DFT results

With PBE0, we obtain for Sr₂La₂O₅ [Cmce] a bandgap calculated with the PBE0 hybrid functional of 5.69 eV.